Simulation summary

Si(100)-(2×1), with one H on each dimer atom, F atom (in C4F5; bonded to C; F-C 1.36 Å) of reacted hexafluorobutadiene (split into C4F5 (on Si) and F (on Si)), coverage 0.85 per nm² | PBEsol ΔSCF on r²SCAN+rVV10 geometries (remark: not checked against measurements; other products may be lower) | F 1s XPS chemical shift with respect to the F atom of gas-phase C4F6 that is bound to C and lies 1.35 Å from its non-hydrogen neighbour: -1.96 eV
cleavage of chlorine from surface-bound AlClI2, with AlI2 and Cl both staying adsorbed, on Al3Ti(110) terminated by aluminum | rev-vdW-DF2 (remark: this method puts whole depositions too far uphill) | ΔEr (each adsorbed species calculated separately): 0.12 eV
amorphous phase of In-Ga-Zn-O with 3:1:2 cation stoichiometry, O vacancy (charge +1; the missing O was bonded to 1 In, 1 Ga and 2 Zn; nearest metals Ga at 2.0 Å, Zn at 2.1 Å, Zn at 2.3 Å, In at 2.6 Å and Ga at 3.3 Å) | LAK on r²SCAN geometries (remark: not checked against measurements; a learned potential made the glass; this form is never the stable one in HSE06) | standard deviation of the full EPR spectrum due to In, Ga and H hyperfine splittings: 22.7 mT | rms width of the whole ESR spectrum from In, Ga and H hyperfine coupling with the dominant nucleus omitted: 7.7 mT | PR_spin (fraction of cell, ≈170 atoms): 0.073
low-density a-InGaZnO4 (ρ = 5.24 g/cm³), O atom (bonded to 1 Ga and 2 Zn; 3.80 Å from the defect) at interstitial H (charge -1; as H on metal; nearest metals Ga at 1.6 Å, Zn at 2.4 Å, Zn at 2.4 Å, Zn at 2.8 Å and In at 3.0 Å) | LAK on r²SCAN geometries (remark: such values missed their lab check; a learned potential made the glass; usually not the lowest form at this charge) | oxygen-17 quadrupolar coupling C_Q: 4.04 MHz
two-atom system of uncharged Sb and Ba in free space, lowest electronic state found, relative to the separated-atom limit | scalar-relativistic CCSD(T) (remark: not checked against measurements) | interaction potential at an internuclear distance of 1.6 Å: 37.58 eV | interaction potential at an internuclear distance of 1.8 Å: 18.29 eV | interaction potential at an internuclear distance of 2 Å: 8.690 eV | interaction potential at an internuclear distance of 2.2 Å: 3.484 eV | interaction potential at an internuclear distance of 2.4 Å: 0.861 eV | interaction potential at an internuclear distance of 2.6 Å: -0.339 eV
gas-phase reaction BCl3(PMe3) → BCl3 + PMe3 | ωB97M-V//PBE0-D3(BJ) (remark: this method missed its lab check) | BDE at 298 K: 120.8 kJ mol⁻¹ | Gibbs free energy of reaction at 298 K and 1 bar: 72 kJ mol⁻¹ | Gibbs free energy of reaction at 500 K and 1 bar: 37 kJ mol⁻¹ | Gibbs free energy of reaction at 700 K and 1 bar: 3 kJ mol⁻¹
the gas-phase dissociative electron attachment e⁻ + RhBr → Rh + Br⁻ | PBE0-D3(BJ)//ωB97X-D3(BJ) (remark: not checked against measurements; a ground state's spin is unsure; an atom's spin-orbit lowering may be too small) | thermochemical threshold Eth(0 K): -0.17 eV
the second transition state in the aqueous cleavage of the Si-Si bond of Si(OSiH3)(SiH3)2-SiH3 (a cluster model of silicon under its native oxide) by HF2⁻, 3 further explicit waters, etchant at 1 mol/L, direct path with no adduct; at this point: 2 H transfers | ωB97M-V/SMD//B3LYP-D4 | intrinsic atomic orbital (IAO) charge on the Si center: 1.11 e | leaving-silicon IAO charge: -0.09 e
HF on Ru(0001)-(1×1)-H with H in fcc hollow sites, adsorbed without dissociation, 0.99/nm² | r²SCAN+rVV10 | surface preparation energy (distortion to the adsorption geometry): 0.00 eV | adsorbate distortion energy: 0.01 eV | interaction energy of adsorbate and substrate frozen in their adsorbed geometries: -0.18 eV | E_ads,nl (nonlocal dispersion part of the adsorption energy): -0.07 eV | zero-point energy change upon adsorption (ΔZPE): 0.01 eV | ω_max of the adsorbate (harmonic): 3919 1/cm
gaseous WF3Cl3⁻, doublet, anion of: trichlorotrifluorotungsten | ωB97X-D3(BJ) | q_Hirshfeld(W): 0.57 e | minimum Hirshfeld charge on a single F atom: -0.27 e | maximum Hirshfeld atomic charge q_max(F): -0.21 e | Hirshfeld (stockholder) charge of each Cl atom: -0.29 e | Hirshfeld spin population on the W atom: 0.77 | minimum Hirshfeld spin population on any F atom: 0.00
AlH2(CH2CHCH2)/RhAl(110) with mixed Al/Rh termination | optB88-vdW//rev-vdW-DF2 (remark: the same calculation in rev-vdW-DF2 missed its lab check on binding energies) | free energy of adsorption with harmonic vibrational contributions at 200 °C and 10 Pa: -1.84 eV | free energy of adsorption with harmonic vibrational contributions at 300 °C and 10 Pa: -1.59 eV | free energy of adsorption with harmonic vibrational contributions at 400 °C and 10 Pa: -1.34 eV
gaseous GaEt3, name: triethylgallium (TEGa) | CCSD(T)//ωB97X-D3(BJ) (remark: not checked against measurements; the ion is at best metastable) | EA_ad: 0.01 eV | anion vertical detachment energy: 0.74 eV